Computed values

We ran r²SCAN on the Sn_Ca defect in rock-salt calcium oxide in Fm-3m, no. 225 (1 out of 16) and found that its a-axis lattice constant is 4.817 Å, its average bond length at the dopant site (6 nearest neighbors) is 2.493 Å and its relative change in volume per atom is 1.401 %.
We ran HSE on ErH2O2Cl in P21/m, no. 11 and found that its calculated largest spacing between adjacent energy levels near the Fermi level is 5.683 eV, its calculated E_LUMO − E_HOMO is 5.683 eV and its max. atomic spin moment ms is 2.959 μB.
We ran r²SCAN+rVV10 on a (10-10) slab of Ni2Si (dinickel silicide) in P-62m, no. 189 (5.5 Å thick film) and found that its near-Fermi-level density of states (DOS, window half-width ≈ 0.2 eV) is 0.648 states/eV per atom.
We ran HSE on RbAlSbH in R3m, no. 160 and found that its calculated minimum direct band gap is 2.488 eV.
We ran PET-OMat-S (machine-learned potential) on a (100) slab of Mg2AuGaSe4 in I-42m, no. 121 (8.9 Å thick film) and found that its γ_surf is 0.50 J m⁻².
We ran r²SCAN on Ni8PtSi3 in P1, no. 1 (dopants on mutually distant sites) and found that its minimum distance between the two platinum atoms is 3.854 Å.
When the (100) surface of LaNi2BiAs in P4/nmm (6.6 Å film) is calculated with r²SCAN (remark: doubtful), the near-Fermi-level density of states (DOS, window half-width ≈ 0.2 eV) is 0.596 states/eV per atom.
When a (11-20) slab of AlNbC2 in R-3m, no. 166 (9.3 Å thick film) is calculated with PET-OMat-S (machine-learned potential), the γ_surf is 2.42 J m⁻².
We ran SevenNet-0 (machine-learned potential) on Pt2Fe3Si2 in C2/m, no. 12 and found that its compression modulus is 200 GPa.
When a (11-20) slab of In3Al2N4As in R3m, no. 160 (3.5 Å thick film) is calculated with HSE, the calculated bandgap is 2.48 eV.
When Fe5Pt4Pd in P2/m, no. 10 is calculated with PET-OMat-S (machine-learned potential), the G_VRH is 137.4 GPa, the Hill Young's modulus EH is 339.7 GPa, the Poisson's ratio (Voigt–Reuss–Hill average) is 0.236, the longitudinal acoustic velocity (polycrystalline average) is 5.161 km s⁻¹, the shear sound speed (polycrystalline) is 3.035 km s⁻¹ and the θD from the mean sound velocity is 426.2 K.
When ScNi6Si6 in P-31m, no. 162 is calculated with GGA-PBEsol, the near-Fermi-level density of states (DOS, window half-width ≈ 0.4 eV) is 0.528 states/eV per atom.
When the Nb_Pb defect in B1 lead telluride (1 out of 16) is calculated with r²SCAN (remark: doubtful), the ΔE_sub is 1.70 eV.
When a (010) slab of Au5Cu in Amm2, no. 38 (5.7 Å thick film) is calculated with PET-OMat-S (machine-learned potential), the γ_surf is 0.75 J m⁻².
We ran GGA-PBEsol on a (100) slab of Cu2SnS3 (dicopper tin trisulfide) in Cmc21, no. 36 (11.4 Å thick film) and found that its electron affinity is 4.60 eV.
We ran r²SCAN on the (110) surface of MnCoPt2Ni2 in P2/m (13.7 Å film) and found that its work function is 4.64 eV.
We ran r²SCAN+SOC on the neutral V_Pd defect in CaLaPd2As2 in P-3m1, no. 164 (24-atom simulation cell) and found that its near-Fermi-level density of states (DOS, window half-width ≈ 0.4 eV) is 0.327 states/eV per atom.
When Cr substituting for Si in Zr2Si in I4/mcm (1 in 8) is calculated with HSE, the ΔE_sub is 5.14 eV.
We ran HSE03 on a two-dimensional structure of GdTe3 (gadolinium tritelluride) in Cmcm, no. 63 (1 ML) and found that its magnetic moment per atom is 1.75 μ_B/atom.
We ran r²SCAN on a (110) slab of AgAu3Sn in C2/c, no. 15 (9.1 Å thick film) and found that its work function is 4.65 eV.
When a (10-10) slab of ScTi2Zn6 in P6/mmm, no. 191 (19.1 Å thick film) is calculated with HSE (remark: doubtful: it includes the strain energy of another functional's geometry), the γ_surf is 1.68 J m⁻².
When WVO4 in Pbcn, no. 60 is calculated with r²SCAN (remark: not the ground state), the magnetic moment per atom is 0.50 μ_B/atom.
We ran HISS on a (110) slab of ZrTi2C3 in I4/mmm, no. 139 (8.9 Å thick film) (remark: doubtful: it includes the strain energy of another functional's geometry) and found that its γ_surf is 1.70 J m⁻².
We ran r²SCAN on a (110) slab of Pt4Ag5 in I4/mmm, no. 139 (12.0 Å thick film) and found that its mean distance to the closest neighbouring atom is 2.780 Å, its separation of the film's two opposite outermost atomic planes is 10.42 Å and its smallest interatomic separation is 2.709 Å.